Simulation summary

r2SCAN+rVV10 run on R32 Ni3S2(01-12) on Pm-3m LaB6(111) finished: work of interfacial separation = 1.62 J m-2, d_min (film–substrate) = 1.94 Å, Φ(film) − Φ(substrate) = 1.38 eV
HSE06 with r2SCAN's spin-orbit shift run on 1L-ZrS₂/1L-HfS₃ finished: theoretical bandgap of the bottom layer = 1.94 eV, theoretical bandgap of the top layer = 1.98 eV
r2SCAN+rVV10 with HSE06 band edges run on R-3c AlF3(0001) on R3m MoS2(0001) finished: VBO (film − the substrate) = -8.76 eV, CBO (film − the substrate) = 0.575 eV
r2SCAN+rVV10 run on CuAu(101) on top of PbF₂(111) finished: interfacial distance = 1.98 Å
r2SCAN+rVV10 run on film of wurtz-stannite Cu₂HgSiS₄(010) on cubic GeTe(111) finished: work of interfacial separation = 0.362 J m-2, d_min (film–substrate) = 2.41 Å, interface dipole = 0.231 eV
r2SCAN run on amorphous Al0.8Si0.2O1.6 on GaN (remark: a learned potential made the glass) finished: mass density of the insulator = 2.62 g cm⁻³, electronic contribution to the insulator's dielectric constant = 2.45
r2SCAN+rVV10 run on film of chalcopyrite CuBS₂(110) on chalcopyrite CuAlTe₂(103) finished: work of interfacial separation = 0.339 J m-2, d_min (film–substrate) = 2.30 Å, interface dipole = -0.0442 eV
r2SCAN run on CuCdGaS3 (space group C2221), (011) surface finished: surface energy per unit area = 0.50 J m-2